Calculated properties

ScAlB2N4 (Pm) (-1% uniaxial deformation along [001]) was studied in PBEsol, where its energy difference ΔE with respect to the unstrained lattice equals 0.780 meV atom⁻¹ and its uniaxial stress (tension positive) equals -2.862 GPa.
Within PET-OMAD-S (machine-learned potential), Ge2SiN4 (I-42d) (-0.75% (100) biaxial strain) is found to have an energy difference ΔE with respect to the unstrained lattice of 1.115 meV atom⁻¹ and an average in-plane stress (tensile positive) of -2.135 GPa.
Pb3HgMgTe5 (R3m) (+0.8% uniaxial deformation along [0001]) was studied in PBE, where its energy difference ΔE with respect to the unstrained lattice equals 0.248 meV atom⁻¹ and its uniaxial stress (tension positive) equals 0.314 GPa.
TiSiN2O (Cc) (-1.2% (001) biaxial strain) was studied in PBEsol, where its energy difference ΔE with respect to the unstrained lattice equals 2.580 meV atom⁻¹ and its average in-plane stress (tensile positive) equals -2.377 GPa.